First-principles data

| compound | symmetry | system | method | remark | formation enthalpy [eV/atom] |
|---|---|---|---|---|---|
| tetragonal K3CrO8 | I-42m | - | DFT-PBEsol | - | -1.25 |
| orthorhombic CoGa2O6 | Pnnm | spins ferromagnetic | DFT-PBEsol | - | -1.23 |
| orthorhombic Ge7C | Pmm2 | - | optB88-vdW | doubtful: it includes the strain energy of another functional's geometry | 0.28 |
| tetragonal CoPt7 | I4/mmm | - | vdW-DF2 | doubtful: it includes the strain energy of another functional's geometry | 0.18 |